First-principles data

compound; symmetry; case; expt.; method; result
cotunnite hafnium oxide; -; (010)-plane biaxial strain: +2%; -; LDA; "energy relative to the unstrained cell 12.33 meV/atom; mean in-plane stress, positive in tension 10.22 GPa"
monoclinic TiRu₂IrO₈ (titanium ruthenium iridium oxide); #10; uniaxially strained by -0.8% along [100]; -; PBE; "density of states within about 0.4 eV of the Fermi level 0.592 states/eV per atom; energy relative to the unstrained cell 0.259 meV/atom; uniaxial stress, positive in tension -0.920 GPa"
rhombohedral CSi₄; #166; -; Si0.8C0.2 (alloy, amorphous): band gap 2.0 eV (film, plasma-deposited from SiH4 and C2H4); PW91; calculated band gap 0.00 eV
rhombohedral ordered GaTe₀.₅Se₀.₅; #160; -; -; PBE+D3(BJ); "mean distance to the nearest neighbour 2.518 Å; lattice constant a 3.941 Å; mean distance from the Ga site to its 4 nearest neighbours 2.552 Å"
cubic tantalum carbide; -; -; -; PBE; "density of states within about 0.2 eV of the Fermi level 0.314 states/eV per atom; mean Fermi velocity 9.617 10⁵ m/s"
orthorhombic ordered Zr₀.₅Ti₀.₅N; #59; -; -; PBE; volume 10.9 Å³ per atom
ScGaN2; P3m1; -; -; HSE06; calculated band gap 3.48 eV
scheelite-type sodium lanthanum tungstate; #82; -; -; r2SCAN; "density 6.570 g/cm³; mean distance to the nearest neighbour 1.914 Å; lattice constant a 5.365 Å; lattice constant c 11.55 Å; mean distance from the La site to its 8 nearest neighbours 2.508 Å"